Computed values

1. Sr4Se3S [Pm-3m]: r²SCAN hole effective mass mh* harmonically averaged over directions 0.481 mₑ, highest Γ-point phonon frequency of the simulation cell 169.5 cm-1, enthalpy of mixing ΔH_mix from the Fm-3m end members SrS and SrSe 10.18 meV per atom
2. orthorhombic Lu₂S₂Se [Immm]: mTASK (remark: doubtful) hole effective mass mh* harmonically averaged over directions 0.447 mₑ
3. CaPbSSe [R3m]: HLE17 hole effective mass mh* harmonically averaged over directions 0.387 mₑ
4. LuIn2AuO6 [P-1]: vdW-DF-cx (remark: doubtful) hole effective mass mh* harmonically averaged over directions 1.198 mₑ
5. tetragonal CaZnSi₂N₄ [I-4]: PBEsol+U (remark: doubtful) hole effective mass mh* harmonically averaged over directions 2.597 mₑ
6. Sc2H2O2SeS [Pm]: LDA (remark: doubtful) hole effective mass mh* harmonically averaged over directions 0.690 mₑ
7. AgCdAsS4 [I-4]: BEEF-vdW hole effective mass mh* harmonically averaged over directions 1.486 mₑ
8. triclinic Au₄S₄IBr₃ [P1]: optB86b-vdW (remark: doubtful) hole effective mass mh* harmonically averaged over directions 1.903 mₑ
9. tetragonal Li₂TlI₃ [P-4m2]: r²SCAN (remark: doubtful) hole effective mass mh* harmonically averaged over directions 1.173 mₑ
10. triclinic AlPO₂S₂ [P1]: r²SCAN hole effective mass mh* harmonically averaged over directions 1.410 mₑ
11. BiSbTe5 [Cm]: rVV10 (remark: doubtful: the gap is so narrow that the bands may be inverted) hole effective mass mh* harmonically averaged over directions 0.272 mₑ
12. BaBe2PAs [I4mm]: r²SCAN hole effective mass mh* harmonically averaged over directions 0.200 mₑ
13. orthorhombic Mg₂Cd₂SeS₃ [Imm2]: GGA-PBEsol hole effective mass mh* harmonically averaged over directions 0.421 mₑ, arithmetic mean of the Voigt and Reuss shear moduli 41.93 GPa, Young's modulus (Voigt–Reuss–Hill average) 106.6 GPa, highest Γ-point phonon frequency of the simulation cell 278.8 cm-1, enthalpy of mixing ΔH_mix from the I41/amd end members MgCdS₂ and MgCdSe₂ 10.31 meV per atom, Hill-averaged Poisson ratio 0.271
14. rhombohedral PbAl₄Sb₄S [R3m]: r²SCAN+rVV10 hole effective mass mh* harmonically averaged over directions 0.264 mₑ
15. tetragonal AlAsO₄ [I4₁/amd]: GGA-PBEsol (remark: doubtful) hole effective mass mh* harmonically averaged over directions 1.635 mₑ
16. tetragonal LiIn₂AsS₂ [I-4m2]: r²SCAN hole effective mass mh* harmonically averaged over directions 0.341 mₑ
17. CsCdHgGaSe4 [C2]: LDA hole effective mass mh* harmonically averaged over directions 0.688 mₑ
18. rhombohedral Sc₃In₃AlN₇ [R3m]: GGA-PBEsol hole effective mass mh* harmonically averaged over directions 0.517 mₑ, arithmetic mean of the Voigt and Reuss shear moduli 126.2 GPa, Young's modulus (Voigt–Reuss–Hill average) 313.6 GPa, C11 386.5 GPa, C12 123.5 GPa
19. tetragonal Cu₂ZnTiS₄ [I-42m]: GGA-PBEsol (remark: doubtful) hole effective mass mh* harmonically averaged over directions 3.060 mₑ
20. monoclinic Rb₂Li₃I₅ [C2/m]: GGA-PBEsol hole effective mass mh* harmonically averaged over directions 0.880 mₑ, arithmetic mean of the Voigt and Reuss shear moduli 6.29 GPa, Young's modulus (Voigt–Reuss–Hill average) 16.17 GPa, highest Γ-point phonon frequency of the simulation cell 310.2 cm-1, Hill-averaged Poisson ratio 0.286, longitudinal acoustic velocity (polycrystalline average) 2.316 km s⁻¹
21. tetragonal Ba₃PtO₄ [I4/mmm]: optB88-vdW (remark: doubtful) hole effective mass mh* harmonically averaged over directions 2.578 mₑ
22. monoclinic In₂Te₂BrI [Cm]: r²SCAN hole effective mass mh* harmonically averaged over directions 0.543 mₑ
23. orthorhombic LuScIn₂N₄ [Cmmm]: GGA-PBEsol (remark: doubtful: the gap is so narrow that the bands may be inverted) hole effective mass mh* harmonically averaged over directions 0.484 mₑ
24. Al5P3As2 [R3m]: r²SCAN hole effective mass mh* harmonically averaged over directions 0.331 mₑ